Calculated properties

Mg1 O2 Zn1 (#115) / rigid-ion Morse (force field) / bulk modulus: 136 GPa
NaCl-type cadmium telluride / GGA-PBE / bulk modulus: 47 GPa; vs expt.: bulk modulus 68.7 GPa (6-coordinate, high-pressure phase)
Cl1 P1 Zr1 (#156) / PET-OMat-S+D3(BJ) (machine-learned potential) / bulk modulus: 34 GPa
Co9 Rh1 (#38) / PET-OMat-S (machine-learned potential) / bulk modulus: 149 GPa
Al4 As1 P3 (#115) / GGA-PBE / bulk modulus: 79 GPa
Ni1 Pd1 Pt2 Si4 (#6) / MACE-MPA-0 (machine-learned potential) / bulk modulus: 163 GPa
As3 Ga2 In2 N1 (#6) / MACE-MPA-0+D3(BJ) (machine-learned potential) / bulk modulus: 66 GPa
Cd4 Hg1 S3 Se2 (#160) / Stillinger-Weber (force field) / bulk modulus: 58 GPa
Bi1 Mg1 Sb1 Y1 (#129) / PET-OMat-S (machine-learned potential) / bulk modulus: 45 GPa
rock-salt strontia (#225) / PET-MAD-S 1.6+D3(BJ) (machine-learned potential) / bulk modulus: 93 GPa; vs expt.: bulk modulus 91.21 GPa (rock salt, single crystal, 298 K, adiabatic, ultrasonic pulse)
Al3 N8 P3 (#174) / SevenNet-l3i5 (machine-learned potential) / bulk modulus: 190 GPa
Al2 In1 N5 Sc2 (#166) / PET-MAD-S 1.6 (machine-learned potential) / bulk modulus: 221 GPa